Calculated properties

* Cu(CH3C(O)CHC(CH2)O)(P(CH3)3) adsorbed on Al/Cu-terminated η2-CuAl(001) (axes b < c < a): RPBE//rev-vdW-DF2 (remark: the same calculation in rev-vdW-DF2 missed its lab check; a bond is so stretched that an adsorbate may be little more than its pieces) formation energy referenced to solid Cu and gas-phase CH$_{4}$, H$_{2}$O, PH$_{3}$ and H$_{2}$ 6.42 eV
* clean monoclinic ZrO$_{2}$($\bar{1}$11) surface, ligand transfer O* + TiF4 → O-TiF3* + F*, which hands F to a top Zr atom (originally bonded to 6 O), 1.33 nm² cell: r2SCAN+rVV10 ZPE correction to the activation energy from the adsorbed state -0.03 eV, ZPE correction to E$_{TS}$ (referenced to separated reactants) 0.03 eV, zero-point correction to the adsorption energy before reaction 0.06 eV, ZPVE correction to ΔE$_{rxn}$ (product relative to separated reactants) 0.05 eV
* N-doped CdTe (F-43m, 2.3×10²⁰ cm⁻³, 1.56% of Te sites substituted), periodic array of neutral dopants, at the undoped r2SCAN+rVV10 lattice, no spin-orbit coupling: r2SCAN (remark: not checked against measurements) Fermi level penetration into the valence band (rigid bands of the pure host, same hole density) 0.081 eV, N(E$_{F}$) of the undoped host with rigid bands at the same hole concentration 4.3e+21 per eV per cm³
* 4H-CSi, antisite silicon on the carbon sublattice complexed with a nitrogen substitutional on carbon ($\mathrm{Si_{C}}$–$\mathrm{N_{C}}$), 4H polytype, charge 0, spin 1/2, on the hexagonal site of C and the quasi-cubic site of C, about Cs symmetry, nucleus: Si with 2 C at 1.87 Å, 1 N at 1.91 Å and 1 Si at 2.17 Å, with the most spin: DD-PBE0 on HSE06 geometries (remark: this charge is never the stable one) spin density integrated over the atom's Voronoi cell 0.166 electrons
* amorphous Ga-Zn oxide (Ga:Zn = 1:2), O atom (bonded to 1 Ga and 2 Zn; 3.98 Å from the defect) at interstitial H (charge +1; as a hydroxyl; nearest metals Zn at 2.4 Å, Ga at 2.4 Å, Zn at 2.5 Å, Zn at 2.7 Å and Ga at 2.9 Å): HSE06 on r2SCAN geometries (remark: such values missed their lab check; a learned potential made the glass; the sign means little, as η is near 1) nuclear quadrupole coupling constant C_Q of ¹⁷O 5.09 MHz
* reaction of RuCl₂(CO)₃ with HCOOH to form Ru(HCOO)Cl(CO)₃ and HCl in the gas phase: transition-state theory with Eckart tunneling on ωB97M-V//ωB97X-D3(BJ) (remark: this method missed its lab check on rates; overstated, as the saddle lies below the reactants) log10(k$_{∞}$/cm³ molecule⁻¹ s⁻¹) at 100 °C -10.1, log10(k$_{∞}$/cm³ molecule⁻¹ s⁻¹) at 200 °C -11.1, log10(k$_{∞}$/cm³ molecule⁻¹ s⁻¹) at 300 °C -11.8, log10(k$_{∞}$/cm³ molecule⁻¹ s⁻¹) at 400 °C -12.2
* non-crystalline HfO$_{2}$ carrying 6.7 fluorine atoms per nm² of surface, Br atom (bonded to H, and to Hf of the surface; donating an H bond to F) of intact adsorbed HBr, coverage 0.84 per nm²: r2SCAN on r2SCAN+rVV10 geometries (remark: one small patch, and a learned potential made the glass; the surface is metastable, as it has a lower form; at best metastable, as a reacted form is lower; a bond of the surface opens) Bader charge on Br in the ground state -0.41 e, Br Bader charge (core-hole state, incl. hole charge) 0.25 e, Bader electrons gained by the adsorbate upon core-hole creation (overestimates the charge transfer) 0.21
* amorphous GeSe network, one H2O molecule: r2SCAN on r2SCAN+rVV10 geometries (remark: not checked against measurements; a learned potential made the glass) energy of solution at the energetically preferred site (w.r.t. the free gas, negative means bound, median of 5 model cells) -0.33 eV
* In-Ga-Zn oxide (amorphous, 2:3:1 metal atomic ratio), O atom (bonded to 2 In, 1 Ga and 1 Zn; 3.14 Å from the defect) at interstitial H (charge +1; as a hydroxyl; nearest metals Ga at 2.3 Å, Ga at 2.5 Å, Ga at 2.5 Å, Ga at 2.9 Å and Zn at 3.0 Å): r2SCAN (remark: such values missed their lab check; a learned potential made the glass; includes a lasting rearrangement of the glass) nuclear quadrupole coupling constant C_Q of ¹⁷O -3.15 MHz, asymmetry parameter η of the electric field gradient tensor 0.89
* polar Pca2_1 Hf$_{0.5}$Zr$_{0.5}$O$_{2}$(001) slab between the (110) faces of two tungsten electrodes shorted together, 8 cation planes thick, ordered alloy, bcc W strained to fit the film, single domain, polarization counted from cubic fluorite, with Ga in place of all the outermost cations and 1/2 O removed for each outermost cation at its top interface, polarized toward the top interface: r2SCAN+rVV10 (remark: not checked against measurements; an interface reacted) change in the top electron barrier on going from the stoichiometric to the off-stoichiometric interface -0.17 eV
* the aqueous half-reaction [WO2Cl(OH)2(H2O)]⁻ + e⁻ ⇌ [WOCl(OH)4]²⁻: ωB97M-V/SMD//B3LYP-D4 with 12 explicit outer waters (remark: the method's mean absolute error on like measurements is 0.19 V) E⁰ vs. standard hydrogen electrode -0.87 V
* 2H-MoTe2 (P63/mmc) with Ti on 4.17% of the Mo sites (5.4×10²⁰ cm⁻³), bulk layered crystal, periodic array of neutral dopants, at the undoped r2SCAN+rVV10 lattice, site symmetry mm2, no spin-orbit coupling: LAK on r2SCAN+rVV10 geometries (remark: not checked against measurements; another form is close in energy, and other methods may prefer it) total moment μ$_{tot}$ per dopant 2 μB, local magnetic moment of Ti 0.16 μB, magnetization on the sites adjacent to Ti -0.10 μB
* γ-InSe (R3m) doped with Sn on 6.25% of the In sites (1.1×10²¹ cm⁻³), bulk layered crystal, periodic array of neutral dopants, site beside 3 Se and 1 In (in its layer's upper half, along z), at the undoped r2SCAN+rVV10 lattice, site symmetry 3m, no spin-orbit coupling: LAK on r2SCAN+rVV10 geometries (remark: not checked against measurements; another form is close in energy, and other methods may prefer it; its carriers are neither clearly free nor bound) VBM shift upon doping, with host-core alignment -0.047 eV, spectral weight retained by the valence band edge 98 %, tin character of the valence band edge 1.4 %, exchange splitting of the valence band maximum (minority minus majority spin) 0.011 eV
* vacancy of O at the head-to-tail 90° domain wall on (011) in polar orthorhombic (Pca21) Hf0.5Zr0.5O2, a twin that exchanges b and c, by the operation (a,c,b), cations ordered in planes that alternate along a, charge 0, defect at (0.25, 0.75, 0.75) of the non-polar parent's cell, 3-fold O site, one defect per 75 Å² of wall, wall moving with oxygen staying in its cation tetrahedron: PBEsol on r2SCAN+rVV10 geometries (remark: not checked against measurements; the wall slides freely from some places) largest overall uphill energy for the domain wall to get past the defect, easier of the two directions 0.320 eV, overall migration barrier of the domain wall past the defect in the harder direction 0.321 eV
* Ga_Ta in a-Cu$_{50}$Ta$_{50}$, mean over sites: r2SCAN (remark: not checked against measurements; a learned potential made the glass; only 2 sites gave a value; sites were chosen for an easy hop of the host's atom) attractive interaction energy with a neighbouring Ta vacancy (negative if repulsive) -0.08 eV, migration energy for exchange with a neighbouring Ta vacancy 0.26 eV
* t-Hf$_{0.5}$Zr$_{0.5}$O$_{2}$ (P42/nmc) with 3.12% N on the anion sites and 1.56% compensating O vacancies (per O site), clamped to the polar phase's (111) plane at 0% biaxial strain, in its own lowest orientation, one quasi-random Hf16Zr16O61N2 cell: LDA (remark: not checked against measurements) average high-frequency dielectric constant ε$_{∞}$ 5.51